DFT results

According to LDA, YAg4In (F-43m, No. 216) (-1.5% biaxial strain in the (001) plane, other dimensions held) has a strain energy per atom of 6.970 meV per atom and a direction-averaged in-plane stress σip (positive for tension) of -4.101 GPa.

At the PET-OMat-S (machine-learned potential) level, TaNbCN (R3m, No. 160) (-1.5% biaxial strain in the (11-20) plane) shows a strain energy per atom of 8.332 meV per atom and a direction-averaged in-plane stress σip (positive for tension) of -8.105 GPa.

At the PET-OMAD-S (machine-learned potential) level, Zr2Ti4NbN7 (R-3m, No. 166) (+1.5% biaxial strain in the (0001) plane) shows a strain energy per atom of 4.943 meV per atom and a direction-averaged in-plane stress σip (positive for tension) of 5.178 GPa.

At the rSCAN level, Te (Pm-3m, No. 221) (-2% uniaxial strain along [110]) (remark: doubtful) shows a strain energy per atom of 0.975 meV per atom.

At the PET-MAD-S 1.6 (machine-learned potential) level, Ta2NbN3 (P-62m, No. 189) (-1.5% biaxial strain in the (0001) plane) shows a strain energy per atom of 10.45 meV per atom and a direction-averaged in-plane stress σip (positive for tension) of -10.71 GPa.

At the WC level, Ru2GeSi (P2_1, No. 4) (-2.25% uniaxial strain along [010]) shows a strain energy per atom of 4.099 meV per atom and a stress along the uniaxial loading direction (positive for tension) of -4.263 GPa.

According to CHGNet 0.3.0 (machine-learned potential), CdNi3O4 (Pm-3m) (+1% uniaxial strain along [111], other dimensions held) has a strain energy per atom of 0.860 meV per atom and a stress along the uniaxial loading direction (positive for tension) of 2.653 GPa.

At the Tersoff (force field) level, a freestanding sheet of C (-3% biaxial strain in its plane) shows a strain energy per atom of 62.26 meV per atom and a mean in-plane 2D stress (positive = tensile) of -13.28 N/m.

At the optB88-vdW level, HfSSe (P3m1, No. 156) (+2% biaxial strain in the (0001) plane) shows a strain energy per atom of 8.875 meV per atom and a direction-averaged in-plane stress σip (positive for tension) of 2.863 GPa.

At the PBE level, InTaO4 (Cmmm, No. 65) (-1% biaxial strain in the (100) plane) shows a strain energy per atom of 3.561 meV per atom and a direction-averaged in-plane stress σip (positive for tension) of -4.210 GPa.

According to PET-OMat-S (machine-learned potential), PtNiSi2 (P4mm, No. 99) (+2% uniaxial strain along [100]) has a strain energy per atom of 0.719 meV per atom and a stress along the uniaxial loading direction (positive for tension) of 0.933 GPa.

According to optB88-vdW, HfZrTi2S8 (P3m1, No. 156) (+4.5% biaxial strain in the (0001) plane) has a strain energy per atom of 39.89 meV per atom and a direction-averaged in-plane stress σip (positive for tension) of 6.296 GPa.

At the PET-MAD-S 1.6+D3(BJ) (machine-learned potential) level, GaAl3N4 (P3m1, No. 156) (-0.8% uniaxial strain along [0001]) shows a strain energy per atom of 0.727 meV per atom and a stress along the uniaxial loading direction (positive for tension) of -2.701 GPa.

At the MACE-MPA-0 (machine-learned potential) level, Co3Ni2Si10 (R-3m, No. 166) (-2.4% biaxial strain in the (11-20) plane, other dimensions held) shows a strain energy per atom of 22.09 meV per atom and a direction-averaged in-plane stress σip (positive for tension) of -11.98 GPa.

At the PBEsol level, NiO (P4_2/mmc, No. 131) (+2% uniaxial strain along [100], other dimensions held) shows a strain energy per atom of 3.264 meV per atom and a stress along the uniaxial loading direction (positive for tension) of 5.716 GPa.

According to GFN1-xTB (tight binding), Sn2Si2CGe3 (Amm2) (+1.5% uniaxial strain along [010]) has a strain energy per atom of 0.397 meV per atom and a stress along the uniaxial loading direction (positive for tension) of 0.781 GPa.

According to PBEsol, Pb4SnSe5 (I4/mmm, No. 139) (+2.4% biaxial strain in the (001) plane) has a strain energy per atom of 13.45 meV per atom and a direction-averaged in-plane stress σip (positive for tension) of 3.038 GPa.

At the SevenNet-l3i5 (machine-learned potential) level, NiAl6 (R-3m, No. 166) (-3.6% biaxial strain in the (0001) plane) shows a strain energy per atom of 19.71 meV per atom and a direction-averaged in-plane stress σip (positive for tension) of -6.747 GPa.

At the MACE-MPA-0 (machine-learned potential) level, IrCoSi2 (P2_1, No. 4) (-0.5% biaxial strain in the (001) plane) shows a strain energy per atom of 0.639 meV per atom and a direction-averaged in-plane stress σip (positive for tension) of -1.700 GPa.

According to EAM (force field), Cu3Al5 (Pm, No. 6) (-1% uniaxial strain along [100]) has a strain energy per atom of 0.495 meV per atom and a stress along the uniaxial loading direction (positive for tension) of -1.019 GPa.

At the PET-OMat-S+D3(BJ) (machine-learned potential) level, Zn2Ga3AlO8 (R-3m) (+1.5% biaxial strain in the (0001) plane, other dimensions held) shows a strain energy per atom of 6.123 meV per atom and a direction-averaged in-plane stress σip (positive for tension) of 6.093 GPa.

At the vdW-DF2 level, HT-LiCoO2 (+2% biaxial strain in the (0001) plane) shows a strain energy per atom of 7.876 meV per atom and a direction-averaged in-plane stress σip (positive for tension) of 6.853 GPa.

At the PET-OMAD-S (machine-learned potential) level, In3GaSbP3 (R3m, No. 160) (-1.5% biaxial strain in the (0001) plane) shows a strain energy per atom of 4.223 meV per atom and a direction-averaged in-plane stress σip (positive for tension) of -1.747 GPa.

At the EAM (force field) level, CoAl (P2_13, No. 198) (+1.5% biaxial strain in the (111) plane) shows a strain energy per atom of 4.296 meV per atom and a direction-averaged in-plane stress σip (positive for tension) of 4.141 GPa.